{"formula": "tetragonal barium titanate (210) covered by hexagonal SrIn2P2(10-10)", "xc": "r²SCAN+rVV10", "work of interfacial separation [J m⁻²]": 0.629, "shortest interatomic distance across the interface [angstrom]": 2.17, "dipole-induced potential shift at the interface [eV]": 0.242}
{"formula": "ML bismuth telluride/tantalum(100)", "xc": "r²SCAN+rVV10", "remark": "the sheet didn't stay whole", "rigid work of separation [J m⁻²]": 4.33, "interlayer distance [angstrom]": 1.87, "WF of the contact [eV]": 3.86, "vacuum level (VL) shift due to the added sheet [eV]": 0.815}
{"formula": "orthorhombic Rb2PtS2(011) covered by cubic gold(100)", "xc": "r²SCAN+rVV10", "remark": "this method failed a lab check: work of separation", "work of interfacial separation [J m⁻²]": 0.687}
{"formula": "trigonal gallium phosphate (10-10) covered by rhombohedral gallium oxide (01-12), lattice match 2", "xc": "r²SCAN+rVV10", "work of interfacial separation [J m⁻²]": 1.10, "shortest interatomic distance across the interface [angstrom]": 1.82, "dipole-induced potential shift at the interface [eV]": -0.667}
{"formula": "cubic barium fluoride (110) covered by cubic barium zirconate (110)", "xc": "r²SCAN+rVV10", "work of interfacial separation [J m⁻²]": 1.16, "shortest interatomic distance across the interface [angstrom]": 2.21, "dipole-induced potential shift at the interface [eV]": 0.377}
{"formula": "Hf2BN", "sg": "Cmcm, No. 63", "xc": "DFT-r2SCAN", "K0 [GPa]": 231}
{"formula": "InAs0.1875P0.8125/In0.8125Al0.1875As on InAs(001)", "xc": "HSE06 + spin-orbit coupling", "Ec(In0.8125Al0.1875As) - Ec(InAs0.1875P0.8125) [eV]": -0.133, "Ev(InAs0.1875P0.8125) - Ev(In0.8125Al0.1875As) [eV]": -0.139, "calculated band gap Eg of InAs0.1875P0.8125 [eV]": 0.860, "calculated band gap Eg of In0.8125Al0.1875As [eV]": 0.589}
{"formula": "Zr10Ga3Sb3", "sg": "P-62m, No. 189", "xc": "DFT-r2SCAN", "calculated band gap [eV]": 0.00}
{"formula": "a-Al2O3 covered by Sb3Pt", "xc": "DFT-r2SCAN", "remark": "a learned potential made the glass", "vacuum work function of the separated metal slab [eV]": 4.48, "unrelaxed work of adhesion [J m⁻²]": 0.207}
{"formula": "Pnma SrGd2O4(100) on P63/mmc MoSe2(0001)", "xc": "r²SCAN+rVV10", "work of interfacial separation [J m⁻²]": 0.406, "shortest interatomic distance across the interface [angstrom]": 3.21, "dipole-induced potential shift at the interface [eV]": -0.528}
{"formula": "indium phosphide (110) contacted by calcium", "xc": "r²SCAN with HSE06 band edges", "remark": "this method failed a lab check: a barrier's change between two contacts on one III–V crystal; this method failed a lab check: a barrier's change between two nitrides or other such compounds on Si or Ge", "n-SBH [eV]": 0.271, "p-SBH [eV]": 1.07}
{"formula": "rhombohedral SnSb2Te4(0001) covered by trigonal silicon nitride (10-10)", "xc": "r²SCAN+rVV10", "work of interfacial separation [J m⁻²]": 0.862, "shortest interatomic distance across the interface [angstrom]": 2.05, "dipole-induced potential shift at the interface [eV]": -0.0762}